Simulation summary

When aniline adsorbed on β-Si3N4(0001) with 6.0 × 10¹⁴ cm⁻² OH and 6.0 × 10¹⁴ cm⁻² NH (1.50 nm² cell, gas at 10 Pa) is calculated with transition-state theory on HSE06-D3(BJ)//r2SCAN+rVV10 (remark: not checked against measurements; the slab has a lower form), the log10 of the equilibrium fractional coverage by the intact molecule, ignoring reactions (250 °C) is -5.8.
When HfCl4 adsorbed on a full inhibitor layer of bis(dimethylamino)dimethylsilane (bound by SiMe2(NMe2)2 + H* → SiC4H12N* + C2H7N; 3.1 per nm²) on amorphous Ta2O5 with 4.7×10¹⁴ OH/cm² (1.27 nm² cell, gas at 10 Pa) is calculated with transition-state theory on optB88-vdW//r2SCAN+rVV10 (remark: not checked against measurements; one patch of a glass that a learned potential made; the slab has a lower form; with estimated vibrations), the log10 of the equilibrium fractional coverage by the intact molecule, ignoring reactions (250 °C) is -7.8.
We ran transition-state theory on optB88-vdW//r2SCAN+rVV10 on tetrakis(dimethylamido)zirconium adsorbed on a full inhibitor layer of acetic acid (bound by AcOH → C2H3O2* + ½ H2; 6.7 per nm²) on bare Cu(111) (1.48 nm² cell, gas at 10 Pa) (remark: not checked against measurements; with estimated vibrations) and found that its log10 of the equilibrium fractional coverage by the intact molecule, ignoring reactions (250 °C) is -8.4.
When MoCl5 adsorbed on a full inhibitor layer of bis(dimethylamino)dimethylsilane (bound by SiMe2(NMe2)2 + H* → SiC4H12N* + C2H7N; 1.4 per nm²) on model native oxide of Cu: Cu2O(100), bridging OH coverage 5.6 per nm² (1.43 nm² cell, gas at 10 Pa) is calculated with transition-state theory on rev-vdW-DF2//r2SCAN+rVV10 (remark: not checked against measurements; with estimated vibrations), the log10 of the equilibrium fractional coverage by the intact molecule, ignoring reactions (400 °C) is -1.7.
When MoF6 adsorbed on TiN(111) capped with a complete F layer in place of the next N layer (0.93 nm² cell, gas at 10 Pa) is calculated with transition-state theory on rev-vdW-DF2//r2SCAN+rVV10 (remark: not checked against measurements; includes a rearrangement of the surface), the log10 of the equilibrium fractional coverage by the intact molecule, ignoring reactions (250 °C) is -0.2.
We ran transition-state theory on rev-vdW-DF2//r2SCAN+rVV10 on bis(ethylcyclopentadienyl)ruthenium adsorbed on a full inhibitor layer of aniline (bound by aniline → C6H6N* + ½ H2; 2.0 per nm²) on clean (0001) facet of Co (1.47 nm² cell, gas at 10 Pa) (remark: not checked against measurements; the inhibitors move aside, over an unknown barrier; with estimated vibrations) and found that its log10 of the equilibrium fractional coverage by the intact molecule, ignoring reactions (250 °C) is -5.6.
When methylsilane adsorbed on Ge(100)-(2×1):H with one H per dimer atom (1.28 nm² cell, gas at 10 Pa) is calculated with transition-state theory on r2SCAN+rVV10 (remark: not checked against measurements), the log10 of the equilibrium fractional coverage by the intact molecule, ignoring reactions (250 °C) is -9.0.
We ran transition-state theory on ωB97M-V//r2SCAN+rVV10 on H2 adsorbed on methylated amorphous SiO2 model of SiOCH (2.8 × 10¹⁴ Si-CH3/cm², 1.4 × 10¹⁴ OH/cm²) following chemisorption by O-H* + MoOCl4 → O-MoOCl3* + HCl (1.45 nm² cell, gas at 10 Pa) (remark: not checked against measurements; one patch of a glass that a learned potential made; the reference surface relaxed to a lower form; the slab may have a lower form) and found that its log10 of the equilibrium fractional coverage by the intact molecule, ignoring reactions (250 °C) is -7.2.
When Mo(CO)6 adsorbed on a full inhibitor layer of bis(dimethylamino)dimethylsilane (bound by SiMe2(NMe2)2 + H* → SiC4H12N* + C2H7N; 1.8 per nm²), less one molecule per cell, on amorphous Al2O3 with 7.2×10¹⁴ OH/cm² (1.11 nm² cell, gas at 10 Pa) is calculated with transition-state theory on r2SCAN+rVV10 (remark: not checked against measurements; one patch of a glass that a learned potential made; the slab has a lower form; with estimated vibrations), the log10 of the equilibrium fractional coverage by the intact molecule, ignoring reactions (250 °C) is -5.8.
When TiCl4 adsorbed on bare Ru(0001) (1.01 nm² cell, gas at 10 Pa) is calculated with transition-state theory on optB88-vdW//r2SCAN+rVV10 (remark: not checked against measurements), the log10 of the equilibrium fractional coverage by the intact molecule, ignoring reactions (250 °C) is 0.0.
When aniline adsorbed on AlN(0001) slab in which three of every four top aluminum atoms carry NH2 and the fourth carries NH3 (1.00 nm² cell, gas at 10 Pa) is calculated with transition-state theory on ωB97M-V//r2SCAN+rVV10 (remark: not checked against measurements; the polar slab has an unscreened field), the log10 of the equilibrium fractional coverage by the intact molecule, ignoring reactions (250 °C) is -6.3.
We ran transition-state theory on optB88-vdW//r2SCAN+rVV10 on TaCl5 adsorbed on a full inhibitor layer of aniline (bound by aniline → C6H6N* + ½ H2; 2.0 per nm²) on clean (110) facet of W (1.48 nm² cell, gas at 10 Pa) (remark: not checked against measurements; the inhibitors move aside, over an unknown barrier; with estimated vibrations) and found that its log10 of the equilibrium fractional coverage by the intact molecule, ignoring reactions (400 °C) is 0.0.